Calculated properties

Compound, Space group, Case, Method, Cleavage energy [J m-2]
Hf2Se10VZr2, "C2/m, No. 12", "two-dimensional crystal, 2 layers thick", rVV10, 0.4
NiRe2O8 (nickel perrhenate), "P-3m1, No. 164", "two-dimensional crystal, 2 layers thick", rVV10, 0.5
Mn3PtS8, "R-3m, No. 166", "two-dimensional crystal, 1L", r2SCAN+rVV10, 0.3
N2O6Pd, "P21/c, No. 14", "two-dimensional crystal, 2 layers thick", r2SCAN+rVV10, 0.4